First-principles data

PBEsol predicts that Ba2HPPd in P21/m, monoclinic has an average volume per atom of 25 Å3/atom.
r2SCAN predicts that Ge3Se4 in C2/m, monoclinic has an average volume per atom of 23 Å3/atom.